DFT results

Formula  Space group  Case  Functional  Combined contribution of all nitrogen atoms to the net spin magnetisation [electrons]  Combined contribution of all platinum atoms to the net spin magnetisation [electrons]  Combined contribution of all silicon atoms to the net spin magnetisation [electrons]
β-trisilicon tetranitride  P63/m, #176  Pt(i) defect, charge +1, spin 1/2, about Ci symmetry  r2SCAN on HSE06 geometries  0.32  0.68  0.01